First-principles data

## film of MgWO4(110) [P2/c] on InP(110) [F-43m]
r2SCAN+rVV10 results
interface separation energy: 0.457 J m-2
shortest interatomic distance across the interface: 2.15 Å
interfacial dipole shift: -0.267 eV

## Mg2Zn2InNS4 (Pca2_1, no. 29)
r²SCAN results
magnetization M: 0.00 μB per atom

## film of Sb(01-15) [R-3m] on GaF3(0001) [R-3c]
r2SCAN+rVV10 results
remark: this method failed a lab check: work of separation
interface separation energy: 0.334 J m-2

## film of Ir(111) [Fm-3m] on Mg3Sb2(0001) [P-3m1]
r2SCAN+rVV10 results
remark: this method failed a lab check: work of separation
interface separation energy: 2.07 J m-2

## Na/AlAs(001)
r2SCAN with HSE06 band edges results
remark: this method failed a lab check: a barrier's change between two contacts on one III–V crystal; this method failed a lab check: a barrier's change between two nitrides or other such compounds on Si or Ge
Schottky barrier height for electrons: 0.602 eV
Schottky barrier height for holes: 1.39 eV

## WC on GaP(001)
r²SCAN results
interface energy: 2.48 J m-2

## Zn2SnO4(010) [Imma] [spinel (110)] with a ZnGa2O4(110) [Fd-3m] overlayer
r2SCAN+rVV10 with HSE06 band edges results
ΔE_v (ZnGa2O4 relative to Zn2SnO4): -1.65 eV
ΔE_c (ZnGa2O4 relative to Zn2SnO4): -0.0516 eV

## junction between InGaSb (In fraction 0.3125) and AlAsSb (Sb fraction 0.875), pseudomorphic on In0.125Al0.875Sb(001)
HSE06 + SOC results
ΔE_c (AlAs0.125Sb0.875 relative to In0.3125Ga0.6875Sb): 0.567 eV
ΔE_v (In0.3125Ga0.6875Sb relative to AlAs0.125Sb0.875): 0.470 eV
calculated bandgap of In0.3125Ga0.6875Sb: 0.299 eV
calculated bandgap of AlAs0.125Sb0.875: 1.34 eV

## YB6(110) [Pm-3m]/BAs(110) [F-43m] stack
r2SCAN+rVV10 with HSE06 band edges results
remark: this method failed a lab check: a barrier's change between two metals on one substrate
Schottky barrier height for electrons: 1.23 eV
Schottky barrier height for holes: 0.520 eV

## AlPO4(10-10) [P3_121] with a BN(110) [F-43m] overlayer
r2SCAN+rVV10 with HSE06 band edges results
ΔE_v (BN relative to AlPO4): 1.83 eV
ΔE_c (BN relative to AlPO4): -0.216 eV

## Y3TaO7(010) [C222_1] with a SrTiO3(100) [Pm-3m] overlayer
r2SCAN+rVV10 with HSE06 band edges results
ΔE_v (SrTiO3 relative to Y3TaO7): 0.117 eV
ΔE_c (SrTiO3 relative to Y3TaO7): -1.61 eV

## film of GaS(0001) [P6_3/mmc] on La2O2S(0001) [P-3m1]
r2SCAN+rVV10 results
interface separation energy: 0.301 J m-2
shortest interatomic distance across the interface: 3.15 Å
interfacial dipole shift: -0.0174 eV

## film of KBr(100) [Fm-3m] on Ca2SnO4(101) [Pbam], lattice match 2
r2SCAN+rVV10 results
interface separation energy: 0.449 J m-2
shortest interatomic distance across the interface: 2.55 Å
interfacial dipole shift: -0.225 eV

## La2Y2O5(O2) (C2/m, no. 12), partner: Ag(001)
r2SCAN+rVV10 results
r2SCAN+rVV10 work of adhesion W_ad with Ag(001): 0.77 J m-2
wetting ratio W_ad/2γ with Ag(001) (r²SCAN+rVV10): 0.30
interfacial energy γ with the silver (001) surface calculated using r2SCAN+rVV10: 1.52 J m-2

## RuAl(110) on NbC(001) (rock salt structure)
r2SCAN+rVV10 results
work of interfacial separation per unit area: 2.99 J m-2
W_ad (capped at 2γ_metal): 2.99 J m-2
angle of contact: 83.9 degrees
interfacial separation: 1.62 Å

## Li3Zn2Be8B3O16 (P-4, no. 81)
r²SCAN results
mean atomic volume: 7.5 Å³ per atom

## Sc2O3(100) [Ia-3] with a SnO2(100) [P4_2/mnm] overlayer
r2SCAN+rVV10 with HSE06 band edges results
ΔE_v (SnO2 relative to Sc2O3): -0.824 eV
ΔE_c (SnO2 relative to Sc2O3): -3.66 eV

## TaOs4Al3 (I4/mmm, no. 139)
r²SCAN results
volumetric mass density: 15.01 g cm⁻³
ΔE vs. competing phases: 12 meV/atom
cohesive energy per atom: 6.95 eV atom⁻¹
density of states at the Fermi level: 0.56 per eV per atom

## Ta(110) on top of wurtzite-type BeO(10−10)
r2SCAN+rVV10 results
remark: this method failed a lab check: a work of adhesion's change between two substrates
work of interfacial separation per unit area: 1.05 J m-2
W_ad (capped at 2γ_metal): 1.05 J m-2
angle of contact: 129 degrees

## Fm-3m BaF2(110) on P212121 GeF2(011)
r2SCAN+rVV10 with HSE06 band edges results
ΔE_v (BaF2 relative to GeF2): -2.43 eV
ΔE_c (BaF2 relative to GeF2): 1.27 eV

## P42/mnm IrO2(110) on P42/mnm GeO2(100)
r2SCAN+rVV10 results
remark: this method failed a lab check: work of separation
interface separation energy: 1.11 J m-2

## film of ScRh3(100) [Pm-3m] on CaO(100) [Fm-3m]
r2SCAN+rVV10 results
remark: this method failed a lab check: work of separation
interface separation energy: 1.24 J m-2

## Zr2Ta2NbAl15 (I4mm)
r²SCAN results
volumetric mass density: 5.29 g cm⁻³
cohesive energy per atom: 4.80 eV atom⁻¹
density of states at the Fermi level: 0.258 per eV per atom

## film of YP(100) [Fm-3m] on AgCl(100) [Fm-3m]
r2SCAN+rVV10 results
shortest interatomic distance across the interface: 2.46 Å
interfacial dipole shift: -0.126 eV

## P21/m Ir4Si5(001) on Fm-3m SrO(100)
r2SCAN+rVV10 with HSE06 band edges results
remark: this method failed a lab check: a barrier's change between two metals on one substrate
Schottky barrier height for electrons: 0.435 eV
Schottky barrier height for holes: 4.34 eV

## Ca4As2O(001) [I4/mmm] with a Ca3PN(110) [Pm-3m] overlayer
r2SCAN+rVV10 with HSE06 band edges results
ΔE_v (Ca3PN relative to Ca4As2O): 0.439 eV
ΔE_c (Ca3PN relative to Ca4As2O): 0.197 eV

## film of InPS4(100) [I-4] on SnO2(101) [P4_2/mnm]
r2SCAN+rVV10 results
interface separation energy: 0.613 J m-2
shortest interatomic distance across the interface: 2.10 Å
interfacial dipole shift: -0.0659 eV

## film of Mn5Ge3(0001) [P6_3/mcm] on Bi2Se3(0001) [R-3m]
r2SCAN+rVV10 results
remark: this method failed a lab check: work of separation
interface separation energy: 1.33 J m-2

## film of MgF2(110) [P4_2/mnm] on SrZnO2(001) [Pnma]
r2SCAN+rVV10 results
interface separation energy: 1.07 J m-2
shortest interatomic distance across the interface: 2.01 Å
interfacial dipole shift: 1.43 eV

## Ni(001) on MgCO3(10−14) (calcite structure)
r2SCAN+rVV10 with HSE06 band edges results
Schottky barrier height for electrons: 2.60 eV

## P4/mmm MnPt(001) on P63/mmc MnSb(10-10)
r2SCAN+rVV10 results
interface separation energy: 2.24 J m-2
shortest interatomic distance across the interface: 2.56 Å
work function of MnPt minus that of MnSb: 0.504 eV

## Si(100) [Fd-3m] with a SrHBr(001) [P4/nmm] overlayer
r2SCAN+rVV10 with HSE06 band edges results
ΔE_v (SrHBr relative to Si): -2.41 eV
ΔE_c (SrHBr relative to Si): 1.25 eV